Simulation summary

Crystal	Space group	Case	Method	Remark	Result	experiment
AgLi3	Fm-3m	-	r2SCAN+D4	-	theoretical bandgap energy 0.00 eV	-
CdGeO5V	C2/c	-	PBE+U	-	net magnetic moment μ 0.12 μB/atom	-
BaO6SrTiZr	Pmmm	-	LDA+U	-	theoretical bandgap energy 2.43 eV	-
NiRuSi2	P21	+0.8% strain applied along the [001] axis	MACE-MPA-0+D3(BJ) (machine-learned potential)	-	total energy per atom referenced to zero strain 0.515 meV atom⁻¹; longitudinal stress in uniaxial tension (+) or compression (−) 1.746 GPa	-
Cs2TlBiBr6	Fm-3m	-	HSE06@PBE	-	theoretical bandgap energy 2.24 eV	-
Ba2MoNiSe6	Fm-3m	external pressure of 6 GPa	WC	doubtful	spin polarization near E_F 19.14 %; max. atomic spin moment m_s 0.614 Bohr magnetons	-
CuRh3TaW	R3m	-	LDA	-	mass density 14.48 g/cm³; mean distance to the closest neighbouring atom 2.530 angstrom; lattice parameter along the a axis 5.061 angstrom; unit-cell parameter c 11.43 angstrom; average Rh-site bond length (6 nearest neighbors) 2.487 angstrom	-
Re2Co21B6	Fm-3m	-	GGA-PBE	-	lattice parameter along the a axis 10.42 angstrom	a = 10.516 Å (Cr23C6 type (tau))
GeSiCSn	P3m1	-	LAK	doubtful: it includes the strain energy of another functional's geometry	enthalpy of formation 0.41 eV/atom	-
AsGa2P	P3m1	-	SevenNet-0 (machine-learned potential)	-	incompressibility 66 GPa	-
Br3Cu2Tl	Cmcm	keeping the CsCu2Br3 lattice	AM05	-	m_h* (harmonic average over directions) 2.429 m₀	-
CoCuNb2Sn2	P3m1	+4.5% strain applied along the [1-100] axis	RPBE	-	N(E) within ~0.2 eV of E_F 0.812 states/eV per atom	-